r²SCAN run on Li3Ca2PN4 in C2/m finished: magnetization M = 0.00 μ_B/atom
r²SCAN+rVV10 run on trigonal C8H in P-3m1, No. 164 finished: magnetization M = 0.00 μ_B/atom
r²SCAN run on monoclinic Tl6Ti5Nb7O30 in Cm, No. 8 (remark: the magnetic order is undecided) finished: magnetization M = 0.02 μ_B/atom
r²SCAN run on orthorhombic BaBeNH3 in Pnma, No. 62 finished: magnetization M = 0.00 μ_B/atom
r²SCAN run on hexagonal Sc6AgPb in P-6m2, No. 187 (remark: the magnetic order is undecided) finished: magnetization M = 0.36 μ_B/atom
r²SCAN run on orthorhombic Ta3W2AuSb in Cmmm, No. 65 finished: magnetization M = 0.00 μ_B/atom
r²SCAN run on orthorhombic W2AlB2 in Cmmm, No. 65 finished: magnetization M = 0.00 μ_B/atom
r²SCAN run on Hf8Ti25Si15 in I422 finished: magnetization M = 0.00 μ_B/atom
r²SCAN+rVV10 run on orthorhombic Ti4C2Bi3 in Immm, No. 71 finished: magnetization M = 0.00 μ_B/atom
r²SCAN run on monoclinic V5Si12 in C2, No. 5 finished: magnetization M = 0.00 μ_B/atom
r²SCAN run on Mg2PtO4 in Cm finished: magnetization M = 0.00 μ_B/atom
r²SCAN+rVV10 run on orthorhombic PtSbAs in Pca21, No. 29 finished: magnetization M = 0.00 μ_B/atom
HSE06+D3 run on orthorhombic Pb2UO5 in Pbca, No. 61 finished: magnetization M = 0.00 μ_B/atom
r²SCAN run on ZnTi4N3 in P63/mmc finished: magnetization M = 0.00 μ_B/atom
r²SCAN+D4 run on Li2UN2 in P-3m1 (remark: the magnetic order is undecided) finished: magnetization M = 0.00 μ_B/atom
r²SCANh run on trigonal TlAg14In7Ga6O28 in P-3, No. 147 finished: magnetization M = 0.00 μ_B/atom
r²SCAN run on tetragonal LaUS2 in P4/nmm, No. 129 finished: magnetization M = 0.71 μ_B/atom
r²SCAN run on rhombohedral LaAlGe3O9 in R-3, No. 148 finished: magnetization M = 0.00 μ_B/atom
r²SCAN run on rhombohedral ZnRhO3 in R-3, No. 148 (remark: the magnetic order is undecided) finished: magnetization M = 0.20 μ_B/atom
r²SCAN+rVV10 run on hcp indium in P63/mmc, No. 194 finished: magnetization M = 0.00 μ_B/atom
r²SCAN run on Ti3GeSiN6 in P21/m finished: magnetization M = 0.00 μ_B/atom
r²SCAN run on tetragonal LiMgFe4As4 in P4mm, No. 99 finished: magnetization M = 0.00 μ_B/atom
r²SCAN run on triclinic Li2Si4O9 (lithium tetrasilicate) in P-1, No. 2 finished: magnetization M = 0.00 μ_B/atom
GGA-PBEsol run on monoclinic Ni4Ge3As in Pm, No. 6 finished: magnetization M = 0.00 μ_B/atom